Computed values

hexagonal La2O3 in P-3m1 was studied in GGA-PBEsol, where its static dielectric constant equals 26.6. As measured, it has a static permittivity of 30 (approximate value).
O4 Sc1 Ta1 in C2/c (with the lattice vectors of LuTaO4) was studied in r²SCAN, where its static dielectric constant equals 38.9.
Within r²SCAN, Ba2 Bi1 Lu1 O6 in Fm-3m is found to have a static dielectric constant of 30.1.
Within N12, AgAlSiS4 in I-4 (+1% biaxial strain in the (001) plane) is found to have a static dielectric constant of 7.5.
Be2 Cd1 S2 Se1 in Imm2 was studied in GGA-PBEsol, where its static dielectric constant equals 9.2.
Mg2 O6 Sr1 Te1 in R-3 (at 5 GPa) was studied in r²SCAN+D4, where its static dielectric constant equals 10.7.
Sc2YGaN4 in C2/m (on the lattice of Sc2InGaN4) was studied in r²SCAN, where its static dielectric constant equals 82.3.
Au1 In1 S2 in P42/m was studied in GGA-PBEsol, where its static dielectric constant equals 7.0.